crystal, case, theory, remark, result
V_O–2H cluster near the SiO₂/4H-SiC(11-20) heterointerface, "within non-crystalline SiO₂, 0.6 Å from interface no. 1", HISS, one site in one model; the passivant doesn't stay bonded at the defect; the defect moves or rebonds away from this site; the same calculation in HSE06 missed its lab check, transition level above valence band of 4H-SiC (+1/0) 1.51 eV
"oxygen vacancy with H added, close to the interface between Al₂O₃ and 4H-SiC(0001)", "0.8 Å into the amorphous Al₂O₃ from interface 1, the Si face (0001) of 4H-SiC against Al₂O₃", HISS, one site in one model; the passivant doesn't stay bonded at the defect; the same calculation in HSE06 missed its lab check, transition level above valence band of 4H-SiC (+3/+1) 0.58 eV